DFT results

amorphous In-Ga-Zn oxide (In:Ga:Zn = 4:1:1), 11 O atoms (those within 4 Å of the defect) at interstitial H (charge -1; as H on metal; nearest metals Ga at 1.6 Å, Zn at 1.8 Å, In at 2.5 Å, Zn at 2.7 Å and Ga at 3.1 Å) | r2SCAN meta-GGA (remark: not checked against measurements; a learned potential made the glass; usually not the lowest form at this charge; includes a lasting rearrangement of the glass; without the cell's charged background, about 0.2 eV higher per unit of positive charge) | mean O 1s binding energy shift in the initial-state approximation, relative to the same atoms without the defect: 0.06 eV
a-GaZnO (Ga:Zn = 1:5), 78 O atoms, defect-free, quenched sample 5 | r2SCAN meta-GGA (remark: not checked against measurements; a learned potential made the glass) | site-averaged O 1s binding energy shift ΔEB without final-state effects for the 3 atoms with a first coordination shell of 2 Ga and 1 Zn, relative to the overall O average: 0.14 eV | site-averaged O 1s binding energy shift ΔEB without final-state effects for the 16 atoms with a first coordination shell of 1 Ga and 2 Zn, relative to the overall O average: -0.20 eV | site-averaged O 1s binding energy shift ΔEB without final-state effects for the 23 atoms with a first coordination shell of 1 Ga and 3 Zn, relative to the overall O average: 0.26 eV | O 1s XPS binding energy shift from the all-O average (initial-state approximation, mean of the 31 sites coordinated to 4 Zn): -0.08 eV
amorphous In-Ga-Zn oxide (In:Ga:Zn = 3:1:1), 15 O atoms (those within 4 Å of the defect) at an O vacancy holding one H (charge -1; as H on metal; the missing O was bonded to 3 In and 1 Ga; nearest metals Ga at 1.6 Å, In at 1.8 Å, In at 2.3 Å, In at 2.7 Å and In at 3.4 Å) | r2SCAN meta-GGA (remark: not checked against measurements; a learned potential made the glass; metals trap two of the electrons, and in HSE06 such forms are almost never as stable as charge +1; without the cell's charged background, about 0.2 eV higher per unit of positive charge) | mean O 1s binding energy shift in the initial-state approximation, relative to the same atoms without the defect: -0.06 eV
amorphous oxide with a metal composition of In:Ga:Zn = 1:4:1, 11 non-hydroxyl O atoms (those within 4 Å of the defect) at interstitial H (charge -1; as a hydroxyl; nearest metals Ga at 2.4 Å, Ga at 2.4 Å, Ga at 2.5 Å, In at 2.6 Å and Ga at 2.8 Å) | r2SCAN meta-GGA (remark: not checked against measurements; a learned potential made the glass; metals trap two of the electrons, and in HSE06 such forms are almost never as stable as charge +1; includes a lasting rearrangement of the glass; without the cell's charged background, about 0.2 eV higher per unit of positive charge) | mean O 1s binding energy shift in the initial-state approximation, relative to the same atoms without the defect: -0.12 eV
amorphous In-Ga oxide (In:Ga = 1:2), 13 O atoms (those within 4 Å of the defect) at interstitial H (charge -1; as H on metal; nearest metals Ga at 1.7 Å, In at 2.1 Å, Ga at 2.5 Å, Ga at 3.1 Å and Ga at 3.4 Å) | r2SCAN meta-GGA (remark: not checked against measurements; a learned potential made the glass; usually not the lowest form at this charge; without the cell's charged background, about 0.2 eV higher per unit of positive charge) | mean O 1s binding energy shift in the initial-state approximation, relative to the same atoms without the defect: -0.13 eV
InGaZnO4 in the amorphous state, 13 O atoms (those within 4 Å of the defect) at an O vacancy (charge +2; the missing O was bonded to 1 In and 2 Zn; nearest metals Zn at 2.0 Å, In at 2.2 Å, Zn at 2.4 Å, Ga at 2.7 Å and Ga at 2.7 Å) | r2SCAN meta-GGA (remark: not checked against measurements; a learned potential made the glass; without the cell's charged background, about 0.2 eV higher per unit of positive charge) | mean O 1s binding energy shift in the initial-state approximation, relative to the same atoms without the defect: 0.07 eV
amorphous Ga-Zn oxide (Ga:Zn = 2:1), 12 O atoms (those within 4 Å of the defect) at an O vacancy holding one H (charge -1; as H on metal; the missing O was bonded to 3 Ga; nearest metals Ga at 1.5 Å, Ga at 2.0 Å, Zn at 2.7 Å, Ga at 2.8 Å and Zn at 3.4 Å) | r2SCAN meta-GGA (remark: not checked against measurements; a learned potential made the glass; metals trap two of the electrons; without the cell's charged background, about 0.2 eV higher per unit of positive charge) | mean O 1s binding energy shift in the initial-state approximation, relative to the same atoms without the defect: -0.14 eV
a-InZnO (In:Zn = 1:2), 14 O atoms (those within 4 Å of the defect) at an O vacancy holding one H (charge +1; as H on metal; the missing O was bonded to 5 Zn; nearest metals Zn at 1.9 Å, Zn at 2.0 Å, Zn at 2.1 Å, Zn at 2.4 Å and Zn at 2.5 Å) | r2SCAN meta-GGA (remark: not checked against measurements; a learned potential made the glass; without the cell's charged background, about 0.2 eV higher per unit of positive charge) | mean O 1s binding energy shift in the initial-state approximation, relative to the same atoms without the defect: -0.03 eV